* the transition state of the gas-phase ligand exchange TiCpCl3 + Al(CH3)3 → Ti(CH3)Cl3 + Al(CH3)2Cp, singlet path, step 1 of 2: ωB97X-D3(BJ) r_Al–C (bond formed during the reaction) 2.28 Å, MBO of the Al–C bond that forms in the reaction 0.45